Computed values

At the GGA-PBEsol level, Rh₂CuSn [P4/mmm] shows a lowest optical phonon at the zone centre (negative if imaginary) of 72.14 cm⁻¹, a resistivity from phonons at 300 K (in the basal plane) of 14.14 μΩ cm, a resistivity from phonons at 300 K (along c) of 12.34 μΩ cm, an electron-phonon coupling constant λ of 0.146 and an electrons' mean free path at 300 K of 16.02 nm.
According to GGA-PBEsol, AgMg₂AlS₄ [I4̄2m] has a lowest optical phonon at the zone centre (negative if imaginary) of 60.27 cm⁻¹, a mean electronic relative permittivity of 5.026, a lattice thermal conductivity along the c axis at 300 K of 3.716 W/(m K), a long-wavelength refractive index (mean over directions) of 2.242 and a birefringence (extraordinary less ordinary index) of -0.070.
At the GGA-PBEsol level, Li₄AgI₅ [R3m] shows a lowest optical phonon at the zone centre (negative if imaginary) of 15.50 cm⁻¹, a mean electronic relative permittivity of 3.656, a long-wavelength refractive index (mean over directions) of 1.912 and a birefringence (extraordinary less ordinary index) of -0.027.
At the GGA-PBEsol level, MgTiCuZn [F-43m] (+2% biaxial strain in the (110) plane) shows a lowest optical phonon at the zone centre (negative if imaginary) of 108.5 cm⁻¹.
According to SevenNet-l3i5 (machine-learned potential), MoSi₂ [P4/mmm] has a lowest optical phonon at the zone centre (negative if imaginary) of 206.6 cm⁻¹.
At the r²SCAN level, ordered PbS₀.₈Se₀.₂ [C2/m] shows a lowest optical phonon at the zone centre (negative if imaginary) of 29.46 cm⁻¹.
According to r²SCAN, Ga₄P₂AsSb [P3m1] (+2% strain applied along the [11̄00] axis) has a lowest optical phonon at the zone centre (negative if imaginary) of 44.24 cm⁻¹.
At the r²SCAN level, chalcopyrite BeSiN₂ ((110)-plane biaxial strain: +2%) shows a lowest optical phonon at the zone centre (negative if imaginary) of 450.6 cm⁻¹, a mean lattice thermal conductivity at 300 K of 120.9 W/(m K), a lattice thermal conductivity across the c axis at 300 K of 113.6 W/(m K), a lattice thermal conductivity along the c axis at 300 K of 135.5 W/(m K) and a mean lattice thermal conductivity at 300 K with a single isotope of each element of 125.3 W/(m K).
At the GGA-PBEsol level, SrNiTeO₆ [P312] ((0001)-plane biaxial strain: +3.6%, cell clamped out of plane) shows a lowest optical phonon at the zone centre (negative if imaginary) of 105.1 cm⁻¹.
At the MACE-MPA-0 (machine-learned potential) level, LaNiPdAs₂ [I4̄m2] ((110)-plane biaxial strain: +1.5%, cell clamped out of plane) shows a lowest optical phonon at the zone centre (negative if imaginary) of -39.73 cm⁻¹.
At the SevenNet-l3i5 (machine-learned potential) level, HfGeSe4 [I41/a] shows a lowest optical phonon at the zone centre (negative if imaginary) of 41.25 cm⁻¹.
At the HSE level, Ta4Mo3 [I4/mmm] shows a lowest optical phonon at the zone centre (negative if imaginary) of 31.85 cm⁻¹.
At the MACE-MPA-0 (machine-learned potential) level, Cd2GaBiO6 [R3] (on the lattice of Cd2AlBiO6) shows a lowest optical phonon at the zone centre (negative if imaginary) of 92.40 cm⁻¹.
At the GGA-PBEsol level, AgIn₂AsS₂ [I4̄m2] shows a lowest optical phonon at the zone centre (negative if imaginary) of 37.26 cm⁻¹, a mean lattice thermal conductivity at 300 K of 2.191 W/(m K), a lattice thermal conductivity across the c axis at 300 K of 2.692 W/(m K) and a mean lattice thermal conductivity at 300 K with a single isotope of each element of 2.196 W/(m K).
According to r²SCAN, Ba2SrS3 [P-3m1] has a lowest optical phonon at the zone centre (negative if imaginary) of 66.64 cm⁻¹, a mean lattice thermal conductivity at 300 K of 4.616 W/(m K), a lattice thermal conductivity across the c axis at 300 K of 4.480 W/(m K), a lattice thermal conductivity along the c axis at 300 K of 4.888 W/(m K) and a mean lattice thermal conductivity at 300 K with a single isotope of each element of 4.636 W/(m K).
According to MACE-MPA-0 (machine-learned potential), In5As2Sb3 [R-3m] has a lowest optical phonon at the zone centre (negative if imaginary) of 33.94 cm⁻¹.
According to r²SCAN, Cu₂NiSnO₄ [P2/m] has a lowest optical phonon at the zone centre (negative if imaginary) of 56.75 cm⁻¹.
According to r²SCAN, MgTiGa2 [P4/mmm] (-0.8% uniaxial strain along [001]) has a lowest optical phonon at the zone centre (negative if imaginary) of 144.2 cm⁻¹.
At the CHGNet 0.3.0 (machine-learned potential) level, Na₂Fe₂OS₂ [I4/mmm] shows a lowest optical phonon at the zone centre (negative if imaginary) of -78.03 cm⁻¹.
According to PET-OMAD-S (machine-learned potential), PbCd3S4 [Cm] has a lowest optical phonon at the zone centre (negative if imaginary) of 32.74 cm⁻¹.
According to r²SCAN, V₂MoRe [F4̄3m] has a lowest optical phonon at the zone centre (negative if imaginary) of 209.6 cm⁻¹.
According to GGA-PBEsol, SnGe6Si [I-4] (+3% biaxial strain in the (001) plane) has a lowest optical phonon at the zone centre (negative if imaginary) of 68.91 cm⁻¹.
At the GGA-PBEsol level, InAl₃P₂As₂ [P4̄m2] (-1% strain applied along the [110] axis) shows a lowest optical phonon at the zone centre (negative if imaginary) of 56.19 cm⁻¹, a mean lattice thermal conductivity at 300 K of 15.88 W/(m K), a lattice thermal conductivity across the c axis at 300 K of 19.02 W/(m K), a lattice thermal conductivity along the c axis at 300 K of 9.599 W/(m K) and a mean lattice thermal conductivity at 300 K with a single isotope of each element of 15.89 W/(m K).
According to r²SCAN, Ir₂AgZn₃ [Cmmm] has a lowest optical phonon at the zone centre (negative if imaginary) of 56.17 cm⁻¹.